First-principles data

* Mo5Si3 (I4/mcm), 0.2 at.% excess Si: RPBE + dilute-defect thermodynamics (remark: the same calculation in r2SCAN missed its lab check on diffusion in compounds; a lower path may exist) effective Ea of diffusion by the Mo vacancy mechanism at 300 °C, basal plane, sum of formation and migration energies 4.69 eV, effective Ea of diffusion by the Si vacancy mechanism at 300 °C, basal plane, sum of formation and migration energies 7.66 eV, apparent basal-plane diffusion activation energy at 300 °C, Mo antisite–vacancy complex mechanism, formation plus migration 8.72 eV, apparent basal-plane diffusion activation energy at 300 °C, Si antisite–vacancy complex mechanism, formation plus migration 4.42 eV, effective Ea of diffusion by the divacancy mechanism at 300 °C, basal plane, sum of formation and migration energies 5.52 eV